Crystal & Case & Functional & Remark & Result \\
\hline
hexagonal SiC (4H, P6₃mc) containing 3.8×10²⁰ Te atoms/cm³ in place of 0.781% of the Si atoms & ordered array of neutral impurities on hexagonal (h) sites, 4 nearest-neighbor C, pure host's r2SCAN lattice, local symmetry 3m, spin-orbit coupling neglected & TASK on r²SCAN geometries & not checked against measurements; another form is close in energy, and other methods may prefer it; one dopant per cell can't show mixed charge states & number of free carriers per dopant in the host's bands 0.00 \\
polar orthorhombic (Pca21) HfO2 with N on 9.38% of the anion sites and compensating vacancies on 4.69% of the O sites & stress-free, Hf32O55N6 cell & PBEsol & not checked against measurements & lattice constant a 5.202 Å; lattice constant b 5.027 Å; lattice constant c 5.082 Å \\
acetylacetone (enol) adsorbed on fluorinated wurtzite ZnO(10-10), with 11.9 F per nm² & adsorbed without dissociation, 0.75/nm² & r²SCAN+rVV10 & not checked against measurements; the surface is metastable, as it has a lower form; at best metastable, as a reacted form is lower in r2SCAN+rVV10; a bond of the surface opens & adsorption energy (negative if bound) -1.31 eV \\
amorphous multicomponent oxide with In, Ga and Zn cations in a mole ratio of 2:1:2 & O atom (bonded to 2 In, 1 Ga and 1 Zn; 3.37 Å from the defect) at an O vacancy (charge 0; the missing O was bonded to 3 In and 1 Ga; nearest metals Ga at 1.8 Å, In at 2.0 Å, In at 2.4 Å, In at 2.5 Å and Ga at 3.5 Å) & HSE06 on r²SCAN geometries & such values missed their lab check; a learned potential made the glass & quadrupole coupling C_Q of ¹⁷O 2.22 MHz \\
surface reaction CoCl2(ads) + SiCl3(ads) → CoCl(ads) + SiCl4(ads) on Co/Si-terminated CoSi(100) & - & harmonic transition-state theory on optB88-vdW//rev-vdW-DF2 & the same calculation in rev-vdW-DF2 missed its lab check on barriers & log10 of the forward rate constant in s⁻¹ (200 °C, per site at unit coverages) -4.0; log10 of the forward rate constant in s⁻¹ (300 °C, per site at unit coverages) -0.8; log10 of the forward rate constant in s⁻¹ (400 °C, per site at unit coverages) 1.4 \\
a-Ta2O5 (4.7 OH/nm²) & tetrakis(dimethylamido)hafnium adsorbed on a full inhibitor layer of butylphosphonic acid (bound by BuPO3H2 + OH* → PC4H10O3* + H2O; 4.7 per nm²), less one molecule per cell,, 1.27 nm² supercell & r²SCAN+rVV10 & not checked against measurements; one patch of a glass that a learned potential made; the reference layer relaxed to a lower form; the slab has a lower form & molecular adsorption energy (negative if bound) -0.90 eV \\
non-crystalline In-Ga oxide of metal composition In:Ga = 1:2 & Ga atom (bonded to 4 O; 3.92 Å from the defect) at interstitial H (charge -1; as a hydroxyl; nearest metals Ga at 2.5 Å, In at 2.6 Å, Ga at 2.6 Å, In at 2.8 Å and Ga at 2.9 Å) & r2SCAN & not checked against measurements; a learned potential made the glass; metals trap two of the electrons, and in HSE06 such forms are almost never as stable as charge +1; includes a lasting rearrangement of the glass; without the cell's charged background, about 0.2 eV higher per unit of positive charge; with the core hole its sign may differ & initial-state Ga 1s binding-energy shift (relative to its element's mean in the defect-free film) -0.15 eV; initial-state Ga 1s binding-energy shift (relative to the same atom without the defect) -0.21 eV \\
Si-terminated C49-TiSi2(021) slab (cell edges a < c < b) with adsorbed CHCHCHCHCHC & - & rev-vdW-DF2 & this method missed its lab check & formation energy (against CH4(g) and H2(g)) 6.28 eV \\
wurtzite Al0.67Sc0.33N with B on 16.7% of the cation sites & (0001) film at +3% biaxial strain, one quasi-random Al24Sc16B8N48 cell & LDA & not checked against measurements & longitudinal sound speed along c at open circuit 7.93 km/s \\
Si-doped polar orthorhombic (Pca2_1) ZrO2 with Si on 6.25% of the cation sites and uncompensated vacancies on 1.56% of the O sites & zero stress, one Zr30Si2O63 special quasirandom structure (SQS) & r²SCAN+rVV10 & not checked against measurements & calculated band gap (counting any defect levels) 1.42 eV \\
SiH2 adsorbed on Si-terminated TiSi(210) (axes b < c < a) & - & rev-vdW-DF2 & - & shortest bond from adsorbate Si to surface Si 2.36 Å; shortest bond from adsorbate Si to surface Ti 2.51 Å; shortest bond from adsorbate H to surface Ti 1.93 Å; longest Si-H bond length within the adsorbate 1.61 Å \\
Na adatom on free-standing 1H-MoSe2 monolayer with a MoSe_3 vacancy cut from the upper face, one Mo removed with three of its Se neighbours & at the highest point of the minimum-energy path through the sheet & r²SCAN+rVV10 & - & height above the sheet's mid-plane -0.49 Å; Bader charge of Na 0.81 e; Hirshfeld moment of Na 0.00 μB; net spin moment 1 μB; shortest Na-Se distance 2.63 Å; shortest Na-Mo distance 3.19 Å \\
an isolated pair of neutral Ti and Tl atoms & lowest electronic state found, spin-unrestricted & scalar-relativistic r²SCAN & - & expectation value of S² (0.3 Å apart) 0.75; expectation value of S² (0.35 Å apart) 0.76; expectation value of S² (0.4 Å apart) 0.76; expectation value of S² (0.45 Å apart) 3.76; expectation value of S² (0.5 Å apart) 3.76; expectation value of S² (0.6 Å apart) 0.78 \\
gaseous Zr(NEtMe)2 & name: bis(ethylmethylamido)zirconium & B2GP-PLYP-D3(BJ)//ωB97X-D3(BJ) & not checked against measurements; a ground state's spin is unsure; spin-contaminated & vertical electron affinity 0.14 eV; adiabatic electron affinity 0.30 eV \\
the gas-phase reaction Ga(OMe)3 + H2S → Ga(OMe)2(SH) + MeOH & - & CCSD(T)//PBE0-D3(BJ) & not checked against measurements; the reactants first form a complex; the barrier from the reactants' complex may be much higher & activation enthalpy at 298 K (one step, from separated reactants) -17.5 kJ/mol \\
am-SiO2 with a surface concentration of 4.1 Si-CH3 moieties per nm² & C atom (bonded to 2 N, and to Si of the surface) of intact adsorbed 1,3-dimethylimidazol-2-ylidene, 0.69 nm⁻² coverage & r²SCAN+rVV10 & one small patch, and a learned potential made the glass & bond length C-N 1.36 Å; bond length C-Si (to the surface) 2.02 Å; height above the adsorbate-free surface's top heavy atom -1.8 Å \\